Calculated properties

Crystal	System	Method	Remark	Energy of the unreacted molecule adjacent to the bond vs. the isolated molecule and guest-free glass [eV]
hydrogenated a-SiCN containing 21 atom % H (Si46N32C26H28 supercell)	reaction Si-H + HF → Si-F + H2 of one molecule with one Si-H bond, at one 1.47 Å bond picked for a low transition state, with the attacked Si bonded to 1 H, 2 N and 1 C, and the leaving H to 1 Si	rev-vdW-DF2 on r²SCAN+rVV10 geometries	not checked against measurements; the glass is a bond-switching model; this glass's gap and easiest reactions may be those of defects	-0.09
amorphous SiO2 of ordinary density, built by bond switching	reaction Si-O + NH3 → Si-NH2 + H-O of one molecule with one Si-O bond, at one 1.64 Å bond picked for a low product, with the attacked Si bonded to 4 O, and the leaving O to 2 Si at an angle of 143° to the bond	r²SCAN on r²SCAN+rVV10 geometries	not checked against measurements; the glass is a bond-switching model	-0.24
carbon-bridged OSG (SiCOH) with bridging CH2:O = 1:3 (model Si32C16O48H32)	reaction Si-C + H2O → Si-OH + H-C of one molecule with one Si-C bond, at one 1.86 Å bond picked as typical, with the attacked Si bonded to 3 O and 1 C, and the leaving C to 2 H and 2 Si at angles of 106°, 109° and 117° to the bond	rev-vdW-DF2 on r²SCAN+rVV10 geometries	not checked against measurements; the glass is a bond-switching model	-0.37
FSG dielectric (SiOF) with [F] = 7 at.% (Si36F8O68)	reaction Si-O + H2 → Si-H + H-O of one molecule with one Si-O bond, at one 1.62 Å bond picked for a low transition state, with the attacked Si bonded to 1 F and 3 O, and the leaving O to 2 Si at an angle of 135° to the bond	PBE0-D3(BJ) on r²SCAN+rVV10 geometries	not checked against measurements; the glass is a bond-switching model	-0.13
amorphous SiOₓ with x = 1.5 (modelled as Si44O66)	reaction Si-Si + NH3 → Si-NH2 + H-Si of one molecule with one Si-Si bond, at one 2.34 Å bond picked as typical, with the attacked Si bonded to 2 O and 2 Si, and the leaving Si to 4 Si at angles of 96°, 97° and 104° to the bond	r²SCAN on r²SCAN+rVV10 geometries	not checked against measurements; the glass is a bond-switching model; other bonds change too	-0.42
a-SiC:H with 42 at.% H (modeled as Si40C44H60)	reaction Si-Si + H2O → Si-OH + H-Si of one molecule with one Si-Si bond, at one 2.49 Å bond picked for a low product, with the attacked Si bonded to 1 H, 2 C and 1 Si, and the leaving Si to 3 C and 1 Si at angles of 98°, 107° and 135° to the bond	rev-vdW-DF2 on r²SCAN+rVV10 geometries	not checked against measurements; the glass is a bond-switching model	-0.16
organosilicate glass (SiCOH) with CH3/Si = 1 (Si22C22O33H66 model)	reaction Si-CH3 + NH3 → Si-NH2 + CH4 of one molecule with one Si-CH3 bond, at one 1.84 Å bond picked for a low transition state, with the attacked Si bonded to 3 O and 1 C, and the leaving C to 3 H and 1 Si at angles of 111°, 111° and 112° to the bond	PBE0-D3(BJ) on r²SCAN+rVV10 geometries	not checked against measurements; the glass is a bond-switching model	-0.27
organosilicate glass (SiCOH) with two methyl groups to three Si (modelled as Si27C18O45H54)	reaction Si-O + H2 → Si-H + H-O of one molecule with one Si-O bond, at one 1.63 Å bond picked for a low transition state, with the attacked Si bonded to 3 O and 1 C, and the leaving O to 2 Si at an angle of 134° to the bond	r²SCAN on r²SCAN+rVV10 geometries	not checked against measurements; the glass is a bond-switching model	0.13